Crystal & Space group & Theory & Result \\
\hline
ZnAl4TcS8 & R-3m & r2SCAN+rVV10 & site magnetic moment (max.) 0.79 μ_B; spontaneous magnetization 0.05 T; absolute DOS spin polarization at E$_F$ 100 %; energy change from FM to the most stable non-FM ordering 6 meV per magnetic atom \\
chalcopyrite In$_{0.5}$Al$_{0.5}$As & - & an optimally tuned hybrid (PBE-based) & tuned short-range exact-exchange admixture 27.6 %; WF spread Ω for the orbital used to tune the hybrid 3.68 Å² \\